the 16-formula-unit anatase TiO2 cell containing 1 Ca_Ti and 2 F_O (lowest in energy of the arrangements tried, cell shape and volume relaxed) was studied in PBEsol (remark: the same calculation in r2SCAN+rVV10 missed its lab check; the rutile cell can't hold a distortion that may lower it; these methods wrongly put other TiO2 phases below rutile), where its ΔE_tot w.r.t. the rutile-type phase equals -76.2 meV per formula unit. brookite TiO2 with 1 Al for Ti and 1 F for O in 16 formula units (lowest in energy of the arrangements tried, cell shape and volume relaxed) was studied in r²SCAN+rVV10 (remark: this method missed its lab check; these methods wrongly put other TiO2 phases below rutile; the brookite cell's phonons weren't tested), where its ΔE_tot w.r.t. the rutile-type phase equals -10.4 meV per formula unit. Within r²SCAN+rVV10, anatase-type TiO2 with Ti-site co-doping by 4 Sc and 4 Ta per 8 formula units (lowest in energy of the arrangements tried, cell shape and volume relaxed) (remark: this method missed its lab check; these methods wrongly put other TiO2 phases below rutile) is found to have a ΔE_tot w.r.t. the rutile-type phase of 43.3 meV per formula unit. anatase-type TiO2 with Ti-site co-doping by 2 Ga and 1 W per 8 formula units (lowest in energy of the arrangements tried, cell shape and volume relaxed) was studied in LDA (remark: the same calculation in r2SCAN+rVV10 missed its lab check; these methods wrongly put other TiO2 phases below rutile), where its ΔE_tot w.r.t. the rutile-type phase equals 14.1 meV per formula unit. substitutionally doped TiO2 (α-PbO2 prototype, 8 formula units) with W occupying 1 of the Ti sites and N occupying 2 of the O sites (lowest in energy of the arrangements tried, cell shape and volume relaxed) was studied in HSE06 on r²SCAN+rVV10 geometries (remark: the same calculation in r2SCAN+rVV10 missed its lab check; these methods wrongly put other TiO2 phases below rutile; the α-PbO2-type cell's phonons weren't tested), where its ΔE_tot w.r.t. the rutile-type phase equals 5.2 meV per formula unit. Within HSE06 on r²SCAN+rVV10 geometries, α-PbO2-type TiO2 with 1 Ga for Ti and 1 Ta for Ti in 16 formula units (lowest arrangement found, stress-free) (remark: the same calculation in r2SCAN+rVV10 missed its lab check; these methods wrongly put other TiO2 phases below rutile; the α-PbO2-type cell's phonons weren't tested) is found to have a ΔE_tot w.r.t. the rutile-type phase of -7.3 meV per formula unit. Within PBEsol, the anatase polymorph of TiO2 doped substitutionally with 1 N (for O) and interstitially with 1 H per 16 formula units (lowest in energy of the arrangements tried, cell shape and volume relaxed) (remark: the same calculation in r2SCAN+rVV10 missed its lab check; the rutile cell can't hold a distortion that may lower it; these methods wrongly put other TiO2 phases below rutile) is found to have a ΔE_tot w.r.t. the rutile-type phase of -63.1 meV per formula unit. anatase TiO2 with 2 Gd for Ti and 1 O vacancy in 8 formula units (lowest arrangement found, stress-free) was studied in r²SCAN+rVV10 (remark: this method missed its lab check; the anatase cell is probably only metastable; the anatase cell is partly reconstructed; these methods wrongly put other TiO2 phases below rutile), where its ΔE_tot w.r.t. the rutile-type phase equals -130.7 meV per formula unit.